DFT results

- tetragonal Sc2InAl (P4/mmm, tetragonal), (102) slab: DFT (r2SCAN) work function φ 3.98 eV
- tetragonal CeIrAl4Si2 (P4/mmm, tetragonal), (001) slab: DFT (r2SCAN) work function φ 3.31 eV
- trigonal Au2Al3 (P-3m1, trigonal), (01-12) slab: DFT (r2SCAN) work function φ 4.66 eV
- tetragonal ZrSnTe (P4/nmm, tetragonal), (001) slab: r2SCAN+rVV10 work function φ 4.74 eV
- tetragonal AgCu2AsTe4 (I-42m, tetragonal), (103) slab: DFT (r2SCAN) work function φ 5.06 eV
- tetragonal Nb4MoMn (P4/mmm, tetragonal), (203) slab, treated as non-magnetic: DFT (r2SCAN) work function φ 3.96 eV
- tetragonal Zr3Sb (I-4, tetragonal), (100) slab: DFT (r2SCAN) work function φ 3.51 eV
- Y3Cu2Al7 (R-3m), (11-20) surface: DFT (r2SCAN) work function φ 4.06 eV
- tetragonal LaIr2Ge2 (P4/nmm, tetragonal), (100) slab: DFT (r2SCAN) work function φ 4.02 eV
- cubic NbMo3 (Fm-3m, cubic), (331) slab: r2SCAN+rVV10 work function φ 4.21 eV
- Sc4CoPt (I422), (301) surface: DFT (r2SCAN) work function φ 3.23 eV
- CrB-type HfAl, (061) slab: DFT (r2SCAN) work function φ 4.42 eV
- AgSbTe (Pnma), (100) surface: DFT (r2SCAN) work function φ 4.51 eV
- In3Te2Se2 (C2/m), (101) surface: r2SCAN+rVV10 work function φ 4.45 eV
- triclinic Ag4Zn3Al2 (P-1, triclinic), (010) slab: DFT (r2SCAN) work function φ 4.31 eV
- cubic MgAuSb (F-43m, cubic), (100) slab: DFT (r2SCAN) work function φ 4.21 eV
- monoclinic Pd5B (P2_1/c, monoclinic), (100) slab: DFT (r2SCAN) work function φ 4.76 eV
- orthorhombic CaAg3Ga2 (Cmmm, orthorhombic), (221) slab: DFT (r2SCAN) work function φ 3.81 eV
- orthorhombic Sc2ZnN (Cmcm, orthorhombic), (041) slab: DFT (r2SCAN) work function φ 3.83 eV
- NdSb2 (Cmce), (100) surface: r2SCAN+rVV10 work function φ 4.33 eV
- cubic HfMoTc2 (Fm-3m, cubic), (331) slab: DFT (r2SCAN) work function φ 4.20 eV
- Y2PdGa (P21/m), (10-2) surface: DFT (r2SCAN) work function φ 3.14 eV
- monoclinic Pt5Ge (C2/m, monoclinic), (010) slab: DFT (r2SCAN) work function φ 5.47 eV
- tetragonal Zr2Ir (I4/mcm, tetragonal), (211) slab: DFT (r2SCAN) work function φ 3.94 eV
- Co3Ni (P63/mmc), (10-10) surface: DFT (r2SCAN) work function φ 4.76 eV
- MnAu (P4/mmm), (101) surface: DFT (r2SCAN) work function φ 4.31 eV
- monoclinic SrPdPtAs2 (P2_1/c, monoclinic), (302) slab: r2SCAN+rVV10 work function φ 3.89 eV
- tetragonal Cu5Zn2Ge (I4/mmm, tetragonal), (114) slab: DFT (r2SCAN) work function φ 4.79 eV
- orthorhombic HfTaC (Pnma, orthorhombic), (001) slab: DFT (r2SCAN) work function φ 3.86 eV
- Ir, (211) slab: DFT (r2SCAN) work function φ 5.29 eV; vs expt.: Ir (Fm-3m): work function = 5.27 eV (thermionic)
- tetragonal La4Cu2O (I4/mmm, tetragonal), (101) slab: r2SCAN+rVV10 work function φ 2.73 eV
- ThCr2Si2-type LaCo2P2 (I4/mmm, tetragonal), (102) slab: DFT (r2SCAN) work function φ 3.95 eV